Calculated properties

Compound, System, Theory, Remark, Result
amorphous InGaZnO4 surface with 6.9 OH groups per square nanometer, "reaction OH* + EtOH → OEt* + H2O (surface group's replacement), periodic cell with a 1.16 nm² cross section", transition-state theory on RPBE//r²SCAN+rVV10, not checked against measurements; one patch of a glass that a learned potential made; the barrier may be largely the molecule's release from another site, "log10 reaction rate (s⁻¹ per free site, from the gas, 1 Torr, 100 °C) -10.1; log10 reaction rate (s⁻¹ per free site, from the gas, 1 Torr, 200 °C) -8.0; log10 reaction rate (s⁻¹ per free site, from the gas, 1 Torr, 300 °C) -6.6; log10 reaction rate (s⁻¹ per free site, from the gas, 1 Torr, 400 °C) -5.6"
pristine Pd(111) surface, "reaction H2O → OH* + H* (dissociative adsorption), 1.05 nm² slab cell", transition-state theory on RPBE//r²SCAN+rVV10, r2SCAN+rVV10 missed its lab check on barriers; its electronic state is in doubt, "base-10 logarithm of the per-site rate (s⁻¹, per free site) of barrier crossing from the gas at 1 Torr and 100 °C -11.9; base-10 logarithm of the per-site rate (s⁻¹, per free site) of barrier crossing from the gas at 1 Torr and 200 °C -8.8; base-10 logarithm of the per-site rate (s⁻¹, per free site) of barrier crossing from the gas at 1 Torr and 300 °C -6.8; base-10 logarithm of the per-site rate (s⁻¹, per free site) of barrier crossing from the gas at 1 Torr and 400 °C -5.3"